Computed values

We ran r2SCAN+rVV10 on the reaction [C2F3O2]* + HfCl4 → Cl* + [C2F3O2]HfCl3 at a full inhibitor layer of CF3COOH (bound by CF3COOH + OH* → C2O2F3* + H2O; 3.4 per nm²), less one molecule per cell, on amorphous SiO2 surface with an OH density of 4.1 nm⁻² (1.45 nm² supercell) (remark: not checked against measurements; one patch of a glass that a learned potential made; the slab has a lower form) and found that its transition-state energy (relative to the separated reactants) is 0.40 eV, its activation barrier (from the adsorbed state) is 1.36 eV, its reaction energy (from the separated reactants to the adsorbed products) is -0.32 eV and its reaction energy (from the separated reactants to the separated products) is 0.27 eV.

When the reaction [C5H7O2]* + Mo(NtBu)2(NMe2)2 → NMe2* + [C5H7O2]Mo(NtBu)2(NMe2)* (Mo(NtBu)2(NMe2)2 = bis(tert-butylimido)bis(dimethylamido)molybdenum) at a full inhibitor layer of acetylacetone (enol) (bound by Hacac + OH* → C5H7O2* + H2O; 3.6 per nm²), less one molecule per cell, on amorphous Al2O3 surface with an OH density of 7.2 nm⁻² (1.11 nm² supercell) is calculated with r2SCAN+rVV10 (remark: not checked against measurements; a lower path may exist; one patch of a glass that a learned potential made; the slab has a lower form), the transition-state energy (relative to the separated reactants) is 1.64 eV.